DFT results

Sc3CoNi2 (P4/mmm) was studied in BEEF-vdW, where its average DOS within approximately ±0.4 eV of the Fermi level equals 0.670 states/eV per atom, its spin polarization near the Fermi level equals 2.16 % and its largest local spin magnetic moment μ_spin equals 0.654 Bohr magnetons. Hf2ZrSnS8 (C2/m) was studied in vdW-DF (remark: doubtful: it includes the strain energy of another functional's geometry), where its E_form equals -1.4 eV atom⁻¹. Within BLYP, tetragonal CuNiZrSi2 (I-4m2) is found to have an E_form of -0.5 eV atom⁻¹. Within DFT-PBEsol, rhombohedral NbAlMg2O6 (R3) (remark: without LO-TO splitting) is found to have a highest phonon wavenumber at q = 0 (without LO–TO splitting) of 786 cm^-1. Within WC, rhombohedral Cs2SeN2 (R-3m) is found to have a volume per atom of 30 Å3/atom. triclinic Ga5InN4As2 (P1) was studied in DFT (r2SCAN) (remark: without LO-TO splitting), where its highest phonon wavenumber at q = 0 (without LO–TO splitting) equals 606 cm^-1. Within DFT-PBEsol, BaPt2As2 (I4/mmm) (remark: doubtful) is found to have a c-axis unscreened plasma energy of 3.979 eV. Within SevenNet-0+D3(BJ) (machine-learned potential), monoclinic SiO2 (C2) (-2.4% biaxial strain in the (010) plane) is found to have a total energy per atom referenced to zero strain of 3.983 meV/atom and a direction-averaged in-plane stress σip (positive for tension) of -1.802 GPa.